## zeta-dimanganese nitride
PBEsol+DMFT at 600 K, paramagnetic results
highest DMFT-calculated instantaneous local moment along the quantization axis: 3.87 μ_B
largest long-lived local moment along one axis in paramagnetic DMFT: 3.70 μ_B
paramagnetic DMFT band gap: 0.0 eV

## Ba3Si2As4 (#15)
the RPA on the bulk modulus (on r2SCAN's orbitals) results
B_RPA: 43.6 GPa

## arsenopyrite-type RuSbTe
HSE06 results
calculated minimum direct band gap: 1.27 eV
calculated band gap with SOC: 1.06 eV
expt.: band gap 0.5 eV (thermal gap, from data above 500 K, resistivity vs temperature), band gap 0.5 eV

## MnSnF6 (#148), double counting: following, bands: r2scan, kelvin: 1200
r2SCAN+DMFT at 1200 K with no U on the anions, paramagnetic results
paramagnetic DMFT band gap: 2.41 eV
largest long-lived local moment along one axis in paramagnetic DMFT: 4.85 μ_B
highest DMFT-calculated instantaneous local moment along the quantization axis: 4.86 μ_B

## Rb2HgSnTe4(100) (#121)
r2SCAN results
surface energy σ: 0.19 J m⁻²

## ReMnRh6 (#123)
r2SCAN results
volume per atom: 13.8 A^3/atom

## delafossite copper scandium oxide (#166)
derived from the RPA on formation and cohesion (on r2SCAN's orbitals) results
RPA formation energy per O atom: -5.27 eV

## BaW2TeO9 (P21)
HSE06 results
calculated minimum direct band gap: 4.75 eV
calculated band gap with SOC: 4.54 eV

## Ti4PdCu (#65)
r2SCAN results
ρ: 6.39 g/cm³
energy relative to competing phases: 10 meV/atom
cohesive energy: 4.73 eV per atom
DOS at the Fermi level: 0.60 per eV per atom

## RaPd2P4 (#139)
r2SCAN results
volume per atom: 20.4 A^3/atom

## LiCr2(PO4)3 (Cc)
HSE06 results
formation enthalpy: -2.18 eV per atom

## NaGaP (#12)
r2SCAN results
volume per atom: 21.3 A^3/atom